{"formula": "tetragonal Nb₃Si(110) surface", "case": "terminated by Nb over Nb, Nb and Si", "xc": "r2SCAN meta-GGA", "γ_surf [J m-2]": 2.19}
{"formula": "monoclinic Cs₆Cr₂O₇(10-2) surface", "sg": "No. 14", "case": "terminated by CsO over Cs", "xc": "r2SCAN+U", "remark": "The ionisation energy lies outside the usual range, so it may be wrong", "μ_loc (topmost Cr atoms) [μ_B]": 1.47}
{"formula": "AlB2-type ErSi₂(10-11) surface", "case": "terminated by Si over Er", "xc": "r2SCAN meta-GGA", "scalar surface stress ½ Tr f (positive if tensile) [N/m]": 2.9}
{"formula": "orthorhombic cordierite Mg₂Al₄Si₅O₁₈", "case": "neutral magnesium-site vacancy, Mg-rich", "xc": "r2SCAN meta-GGA", "E_f [eV]": 10.51}
{"formula": "Ag2ZnSiSe4", "sg": "I-4", "case": "Si on Zn's site", "xc": "HSE06 hybrid DFT", "trap level E_t − E_v (2+/0) [eV]": 1.24, "trap depth E_c − E_t (2+/0) [eV]": 0.74}
{"formula": "monoclinic CaBi₂O₄", "sg": "No. 12", "xc": "r2SCAN meta-GGA", "calculated band gap [eV]": 2.24}
{"formula": "orthorhombic ZnInAlO₄(001) surface", "sg": "No. 63", "case": "terminated by half a layer of In over O, from the bulk band edges", "xc": "HSE06 hybrid DFT", "conduction band minimum below the vacuum level [eV]": 3.37}
{"formula": "orthorhombic Sc₂SeS₂", "sg": "No. 71", "case": "scandium self-interstitial", "xc": "r2SCAN with HSE06 band edges", "remark": "further charges may be stable", "emission bandwidth at room temperature for hole capture by a center of charge +2 [eV]": 0.31}